Calculated properties

RPBE on r²SCAN+rVV10 geometries predicts that a shorted capacitor of polar (Pca21) Hf0.5Zr0.5O2 (001) between Mo(110) electrodes (8 cation planes thick, ordered alloy, bcc Mo strained to fit the film, abrupt single-domain model, polarization counted from cubic fluorite, with W in place of all the outermost cations and 1 O added for each outermost cation at its top interface) (remark: not checked against measurements; such voltages were far off in lab checks, mostly with the wrong sign) has a built-in potential at zero displacement field (top minus bottom electron barrier) of 0.26 V.
PBEsol on r²SCAN+rVV10 geometries predicts that a shorted metal-ferroelectric-metal structure of Pca2_1 Hf₀.₅Zr₀.₅O₂(111) with Ru(0001) as top and bottom electrodes (6 cation planes thick, ordered alloy, hcp Ru strained to fit the film, abrupt single-domain model, polarization counted from cubic fluorite, with 1 O removed for each outermost cation at its top interface) (remark: not checked against measurements; such voltages were far off in lab checks, mostly with the wrong sign) has a built-in potential at zero displacement field (top minus bottom electron barrier) of -0.29 V.
PBEsol on r²SCAN+rVV10 geometries gives a shorted metal-ferroelectric-metal structure of Pca2_1 Hf₀.₅Zr₀.₅O₂(001) with W(110) as top and bottom electrodes (8 cation planes thick, ordered alloy, bcc W strained to fit the film, abrupt single-domain model, polarization counted from cubic fluorite, with 1/6 O added for each outermost cation at its top interface) (remark: not checked against measurements; such voltages were far off in lab checks, mostly with the wrong sign) a built-in potential at zero displacement field (top minus bottom electron barrier) of -0.01 V.